B-O<sub>5</sub>Ta<sub>2</sub>, Cr<sub>Ta</sub> by DD-RSH-CAM -> minimum Cr–O interatomic distance in charge state -2 1.90 Å, off-centre displacement of the Cr atom at charge -2 0.13 Å
anatase TiO2 (I41/amd), Cr on Ti's site by DD-RSH-CAM (remark: this charge state isn't settled) -> minimum Cr–O interatomic distance in charge state -1 1.98 Å, off-centre displacement of the Cr atom at charge -1 0.00 Å
ordered Hf<sub>0.5</sub>Zr<sub>0.5</sub>O<sub>2</sub> (P-1, #2), Cr<sub>Zr</sub>, alloy with an ordered atomic arrangement by DD-RSH-CAM -> minimum Cr–O interatomic distance in charge state -1 1.92 Å, off-centre displacement of the Cr atom at charge -1 0.26 Å, minimum Cr–O interatomic distance in charge state -2 1.99 Å, off-centre displacement of the Cr atom at charge -2 0.48 Å
ZrO2 (Pca21), Cr on Zr's site by DD-RSH-CAM -> minimum Cr–O interatomic distance in charge state -2 2.06 Å, off-centre displacement of the Cr atom at charge -2 0.18 Å, minimum Cr–O interatomic distance in charge state -3 2.06 Å, off-centre displacement of the Cr atom at charge -3 0.15 Å
MgO, Cr<sub>i</sub> by HSE06 hybrid DFT (remark: the guest may have taken a host atom's site) -> minimum Cr–O interatomic distance in charge state +3 1.90 Å
ferroelectric orthorhombic HfO<sub>2</sub>, Cr<sub>i</sub> by HSE06 hybrid DFT -> minimum Cr–O interatomic distance in charge state +5 1.72 Å, minimum Cr–O interatomic distance in charge state +4 1.84 Å, minimum Cr–O interatomic distance in charge state +3 1.89 Å, minimum Cr–O interatomic distance in charge state +2 1.92 Å, minimum Cr–O interatomic distance in charge state +1 1.95 Å, minimum Cr–O interatomic distance in charge state 0 1.95 Å
cubic O<sub>3</sub>SrTi (Pm-3m, #221), Cr<sub>Ti</sub> by r2SCAN meta-GGA -> minimum Cr–O interatomic distance in charge state +2 1.82 Å, off-centre displacement of the Cr atom at charge +2 0.01 Å, minimum Cr–O interatomic distance in charge state 0 1.90 Å, off-centre displacement of the Cr atom at charge 0 0.00 Å, minimum Cr–O interatomic distance in charge state -1 1.97 Å, off-centre displacement of the Cr atom at charge -1 0.00 Å
α-Ga2O3 (R-3c), interstitial Cr by DD-RSH-CAM (remark: this charge state isn't settled) -> minimum Cr–O interatomic distance in charge state +6 1.86 Å, minimum Cr–O interatomic distance in charge state +4 1.76 Å, minimum Cr–O interatomic distance in charge state +3 1.95 Å, minimum Cr–O interatomic distance in charge state +2 2.02 Å
cubic O<sub>3</sub>Sc<sub>2</sub> (Ia-3, #206), Cr<sub>Sc</sub>, substitutional site 8a, coordination number 6 with O ligands, mean bond length at the site 2.12 Å by r2SCAN meta-GGA -> minimum Cr–O interatomic distance in charge state +3 1.83 Å, off-centre displacement of the Cr atom at charge +3 0.02 Å, minimum Cr–O interatomic distance in charge state +1 1.91 Å, off-centre displacement of the Cr atom at charge +1 0.00 Å
alpha-BeO, Cr<sub>Be</sub> by HSE06 hybrid DFT (remark: this charge state isn't settled) -> minimum Cr–O interatomic distance in charge state +2 1.74 Å, off-centre displacement of the Cr atom at charge +2 0.20 Å, minimum Cr–O interatomic distance in charge state +1 1.83 Å, off-centre displacement of the Cr atom at charge +1 0.26 Å, minimum Cr–O interatomic distance in charge state 0 1.94 Å, off-centre displacement of the Cr atom at charge 0 0.17 Å
normal spinel Al<sub>2</sub>MgO<sub>4</sub>, Cr<sub>i</sub> by HSE06 hybrid DFT -> minimum Cr–O interatomic distance in charge state +4 1.80 Å, minimum Cr–O interatomic distance in charge state +3 1.94 Å, minimum Cr–O interatomic distance in charge state +2 1.92 Å, minimum Cr–O interatomic distance in charge state +1 1.91 Å, minimum Cr–O interatomic distance in charge state 0 1.93 Å, minimum Cr–O interatomic distance in charge state -1 1.91 Å
alpha-Al<sub>2</sub>O<sub>3</sub> (R-3c, #167), Cr<sub>Al</sub> by r2SCAN meta-GGA -> minimum Cr–O interatomic distance in charge state -2 2.00 Å, off-centre displacement of the Cr atom at charge -2 0.51 Å
tetragonal BaO<sub>3</sub>Ti (P4mm, #99), Cr<sub>i</sub> by r2SCAN meta-GGA (remark: the perfect host is probably unstable at 0 K) -> minimum Cr–O interatomic distance in charge state +6 1.62 Å, minimum Cr–O interatomic distance in charge state +5 1.72 Å, minimum Cr–O interatomic distance in charge state +4 1.79 Å, minimum Cr–O interatomic distance in charge state +3 1.85 Å, minimum Cr–O interatomic distance in charge state +2 1.94 Å
alpha-quartz O<sub>2</sub>Si (P3<sub>2</sub>21, #154), Cr<sub>Si</sub> by HSE06 hybrid DFT -> minimum Cr–O interatomic distance in charge state -2 1.96 Å, off-centre displacement of the Cr atom at charge -2 0.18 Å
GaInO<sub>4</sub>Zn (R3m, #160), Cr<sub>i</sub> by DD-RSH-CAM (remark: this charge state isn't settled) -> minimum Cr–O interatomic distance in charge state +3 1.96 Å, minimum Cr–O interatomic distance in charge state +2 2.01 Å
bixbyite In<sub>2</sub>O<sub>3</sub>, Cr<sub>i</sub> by HSE06 hybrid DFT (remark: this charge state isn't settled) -> minimum Cr–O interatomic distance in charge state +3 1.98 Å